{"formula": "first intermediate in the aqueous cleavage of the Zn-O bond of Zn(OH)(H2O)2-OGa(OH)2(H2O) (a cluster model of an oxide of In, Ga, Zn or Sn, such as IGZO or ITO) by HF2⁻", "case": "3 further explicit waters, etchant at 1 mol/L, a path on which the metal first binds the new group; at this point: with the bond whole and a new group other than water on the metal", "xc": "ωB97M-V/SMD//B3LYP-D4", "Zn-O WBO (bond to leaving group)": 0.15, "IAO-derived charge of the zinc center [e]": 1.58, "partial charge on the leaving oxygen from intrinsic atomic orbital analysis [e]": -0.98, "Wiberg bond order of the new Zn–F bond": 0.19}
{"formula": "intermediate in the aqueous cleavage of the Zn-O bond of Zn(OH)(H2O)2-OZn(OH)(H2O)2 (a cluster model of an oxide of In, Ga, Zn or Sn, such as IGZO or ITO) by NH3", "case": "3 further explicit waters, etchant at 1 mol/L, a path on which the metal first binds the new group; at this point: with the bond whole and a new group other than water on the metal", "xc": "ωB97M-V/SMD//B3LYP-D4", "Zn-O WBO (bond to leaving group)": 0.15, "IAO-derived charge of the zinc center [e]": 1.53, "partial charge on the leaving oxygen from intrinsic atomic orbital analysis [e]": -1.18, "Wiberg bond order of the new Zn–N bond": 0.19}
{"formula": "first intermediate in the aqueous cleavage of the Zn-O bond of Zn(OH)(H2O)2-OGa(OH)2(H2O) (a cluster model of an oxide of In, Ga, Zn or Sn, such as IGZO or ITO) by oxalic acid", "case": "3 further explicit waters, etchant at 1 mol/L, a path on which the metal first binds the new group; at this point: with the bond whole and a new group other than water on the metal", "xc": "ωB97M-V/SMD//B3LYP-D4", "Zn-O WBO (bond to leaving group)": 0.12, "IAO-derived charge of the zinc center [e]": 1.56, "partial charge on the leaving oxygen from intrinsic atomic orbital analysis [e]": -0.94}
{"formula": "first transition state in the aqueous cleavage of the Zn-O bond of Zn(OH)(H2O)2-OZn(OH)(H2O)2 (a cluster model of an oxide of In, Ga, Zn or Sn, such as IGZO or ITO) by HF", "case": "3 further explicit waters, etchant at 1 mol/L, a path on which the metal first binds the new group; at this point: Zn-F forms", "xc": "ωB97M-V/SMD//B3LYP-D4", "Zn-O WBO (bond to leaving group)": 0.21, "IAO-derived charge of the zinc center [e]": 1.56, "partial charge on the leaving oxygen from intrinsic atomic orbital analysis [e]": -1.16, "Zn-F Wiberg bond order (forming bond)": 0.04}